aluminum nitride (10$\bar{1}$0) contacted by Ta$_2$AlC by DFT-r2SCAN → interface energy per unit area 2.29 J/m2
silicon(001) contacted by platinum silicide, with interfacial Mg by DFT-r2SCAN → interface energy per unit area 0.58 J/m2
YH2 on c-BN(001) by DFT-r2SCAN → interface energy per unit area 2.55 J/m2
AlGaN$_2$(000$\bar{1}$) contacted by ditungsten boride by DFT-r2SCAN → interface energy per unit area 2.34 J/m2